Computed values

At the DFT-PBEsol level, monoclinic B8N7P in Pm (uniaxially strained by -1.6% along [010]) shows a distance from P to its farthest first-shell neighbor of 1.844 Å and an average strain perpendicular to the loading direction of 0.208 %. At the DFT-PBEsol level, LiFePO4 in Pnma (-1% biaxial strain in the (001) plane) (remark: not the ground state) shows a distance from P to its farthest first-shell neighbor of 1.568 Å and a strain perpendicular to the (001) plane of 0.677 %. At the DFT-PBE level, monoclinic AlGa5P6 in Cm (uniaxially strained by -1% along [010]) shows a distance from P to its farthest first-shell neighbor of 2.386 Å and an average strain perpendicular to the loading direction of 0.217 %. At the DFT-r2SCAN level, orthorhombic Ga4PAs3 in Amm2 shows a distance from P to its farthest first-shell neighbor of 2.401 Å.